r2SCAN ΔSCF predicts that a defect pair of substitutional C and interstitial F in Si-I (charge +1, atom: Si with 1 F at 1.74 Å, 1 C at 1.93 Å and 2 Si at 2.38 Å, 1.7 Å from the defect) (remark: such values missed their lab check; one k-point can split like atoms by about 0.3 eV; the frozen core may make Si's shifts 10 to 20% too large) has a ΔBE(Si 2p) vs. defect-free bulk of 2.23 eV, a Si 2p initial-state CLS vs. defect-free bulk of 2.00 eV and a final-state term of the Si 2p CLS (referenced to the defect-free bulk) of 0.23 eV.